Task: estimate the HSE06 result for PbCsBSe$_3$ (space group #198).
Answer: computed band gap 3.01 eV